- Au in contact with Si(110): r2SCAN with HSE06 band edges n-type Schottky barrier height 0.722 eV, p-type Schottky barrier height 0.397 eV [measured: Au on Si: Schottky barrier for electrons 0.8 eV (n-type Si), Schottky barrier for holes 0.34 eV (p-type, typical value)]
- Ga$_2$O$_3$(100) [C2/m] grown on NdBO$_3$(011) [Pnma]: r2SCAN+rVV10 with HSE06 band edges (remark: 4f levels left out) VBO (Ga$_2$O$_3$ − NdBO$_3$) -0.944 eV, CBO (Ga$_2$O$_3$ − NdBO$_3$) -3.20 eV
- ZrTa$_2$GaC$_2$ (space group P6$_3$/mmc, #194): DFT-r2SCAN calculated density 10.94 g/cm^3, E$_{compound}$ − E$_{competing}$ phases 12 meV atom⁻¹, cohesive energy 7.36 eV atom⁻¹, total density of states (TDOS) at E$_F$ 0.25 per eV per atom
- In0.125Ga0.875N/In0.25Al0.75N on GaN(10−10): HSE06+SOC (remark: this method failed a lab check: barrier for holes) VBO (In$_{0.125}$Ga$_{0.875}$N − In$_{0.25}$Al$_{0.75}$N) 0.417 eV
- NbRu(101) [P4/mmm] deposited on CdF$_2$(110) [Fm-3m]: r2SCAN+rVV10 shortest interatomic distance across the interface 2.00 Å, interface dipole 0.713 eV
- Zr$_2$Ta$_2$GaB$_6$ (space group P-6m2, #187), (10-14) face: DFT-r2SCAN surface energy γ 2.67 J/m2
- TeO$_3$(0001) [R-3c] deposited on ZnGeO$_3$(0001) [R-3]: r2SCAN+rVV10 ideal work of separation 1.89 J/m2, shortest interatomic distance across the interface 1.85 Å, interface dipole 0.967 eV
- P42/mnm SnO2(101) on Cmcm MgTi2O5(001): r2SCAN+rVV10 with HSE06 band edges VBO (SnO$_2$ − MgTi$_2$O$_5$) 0.154 eV, CBO (SnO$_2$ − MgTi$_2$O$_5$) -1.44 eV
- LaLuO$_3$(001) [Pnma] grown on ScAlN$_2$(010) [Pmc2$_1$] [wurtzite (10-10)]: r2SCAN+rVV10 with HSE06 band edges VBO (LaLuO$_3$ − ScAlN$_2$) -1.80 eV, CBO (LaLuO$_3$ − ScAlN$_2$) 0.544 eV
- Ga$_2$O$_3$(100) [C2/m] deposited on MgF$_2$(100) [P4$_2$/mnm]: r2SCAN+rVV10 ideal work of separation 0.907 J/m2, shortest interatomic distance across the interface 1.93 Å, interface dipole -1.15 eV
- R-3m YOF(01-12) on P4/nmm SrTiN2(001), fit 2: r2SCAN+rVV10 ideal work of separation 0.537 J/m2, shortest interatomic distance across the interface 2.54 Å, interface dipole 0.444 eV
- F-43m GaP(110) on Fd-3m Si(110): r2SCAN+rVV10 ideal work of separation 2.81 J/m2, shortest interatomic distance across the interface 2.27 Å, interface dipole -0.156 eV